First-principles data

- orthorhombic IrZnIn [Pmmm]: r2SCAN meta-GGA bulk modulus 134 GPa
- orthorhombic ZrRh [Cmcm]: r2SCAN meta-GGA bulk modulus 173 GPa
- SrPdCuIn [R3m]: r2SCAN meta-GGA bulk modulus 53 GPa
- SrVAsO6 [P-31c]: r2SCAN meta-GGA bulk modulus 117 GPa
- orthorhombic CaMg7Cu5 [Imm2]: r2SCAN meta-GGA bulk modulus 61 GPa
- cubic Dy4Sb3 [I-43d]: r²SCAN+rVV10 bulk modulus 76 GPa
- TiAu6In [C2/m]: r2SCAN meta-GGA bulk modulus 140 GPa
- tetragonal NiPtCu6 [P4/mmm]: r2SCAN meta-GGA bulk modulus 184 GPa
- trigonal Eu2H3Br [P-3m1]: r2SCAN meta-GGA bulk modulus 42 GPa
- Ba4ZrN4 [P-1]: r2SCAN meta-GGA bulk modulus 57 GPa
- monoclinic TaVTe3 [C2/m]: r²SCAN+rVV10 bulk modulus 34 GPa
- orthorhombic MnInCrS4 [Imma]: r2SCAN meta-GGA bulk modulus 79 GPa
- rhombohedral Sr3CaZn8 [R3m]: r2SCAN meta-GGA bulk modulus 45 GPa
- hexagonal SrAlGe [P63/mmc]: r2SCAN meta-GGA bulk modulus 50 GPa
- tetragonal Fe4CoSi [P4/mmm]: r2SCAN meta-GGA bulk modulus 197 GPa
- trigonal SrScPuO6 [P-31c]: r2SCAN meta-GGA bulk modulus 87 GPa